Simulation summary

1. Ir$_2$Ga$_2$Si in P$\bar{3}$m1, no. 164: DFT-r2SCAN ρλ product along the least favorable axis 15.1 ×10⁻¹⁶ Ω m²
2. TiTaAuC in R3m: DFT-r2SCAN ρλ product along the least favorable axis 65.5 ×10⁻¹⁶ Ω m²
3. Ba$_7$Pd$_4$Pt in Cm, no. 8: DFT-r2SCAN ρλ product along the least favorable axis 51.2 ×10⁻¹⁶ Ω m²
4. Ti$_2$MnRh$_9$ in P4/mmm, no. 123: DFT-r2SCAN ρλ product along the least favorable axis 11.7 ×10⁻¹⁶ Ω m²